Calculated properties

LaF₃(0001) surface, ligand transfer F* + HCl → Cl* + HF, which hands Cl to a top La atom (originally bonded to 9 F), cell area 1.33 nm²; r2SCAN+rVV10; length of the new Cl-La bond in the product: 2.92 Å